WC run on Au2O3I (space group #166) finished: heat of formation = 0.0 eV per atom
HSE run on In3GaO6 (space group #146), -2.4% (0001) biaxial strain finished: calculated minimum direct band gap = 3.246 eV
GGA-PBE run on Si3CO8 (space group C2) finished: lowest zone-centre optic mode frequency (negative when imaginary) = 69.11 cm-1, ⟨ε∞⟩ = 2.529, directionally averaged long-wavelength refractive index = 1.590
GW (G0W0 from PBE) run on Sn2S3Se (space group #156) finished: calculated minimum direct band gap = 1.819 eV
GGA-PBEsol run on BaSrCr2O6 (space group Fm-3m), +3% biaxial strain in the (001) plane finished: ρ = 6.013 g/cm³, average nearest-neighbor distance = 2.086 Å, min. Ba–1NN distance = 2.725 Å, longest Ba–X distance (X = first-shell neighbor) = 2.797 Å, (001) out-of-plane strain = -2.350 %
GGA-PBEsol run on GaBN2 (space group #156) finished: static dielectric constant = 10
rev-vdW-DF2 run on AlB5N6 (space group #6) finished: unit-cell parameter a = 6.391 Å, lattice constant b = 2.587 Å, c-axis lattice parameter = 6.911 Å, ρ = 2.479 g/cm³, average nearest-neighbor distance = 1.468 Å, cell angle beta (conventional cell) = 104.6 °
GGA-PBEsol run on CeIr5 (space group #191) finished: density of electronic states g(E) within roughly 0.2 eV on either side of the Fermi level = 1.227 states/eV per atom